DFT results

* SrAs2S4 (P1): AFQMC on cohesion (against r2SCAN) auxiliary-field quantum Monte Carlo correction to the cohesive energy 0.04 eV atom⁻¹
* Na1 O4 Rb1 Zn3 (Cm, No. 8): AFQMC on cohesion (against r2SCAN) auxiliary-field quantum Monte Carlo correction to the cohesive energy -0.02 eV atom⁻¹
* Be1 O2 Zn1 (Pmc2_1, No. 26): AFQMC on cohesion (against r2SCAN) auxiliary-field quantum Monte Carlo correction to the cohesive energy -0.06 eV atom⁻¹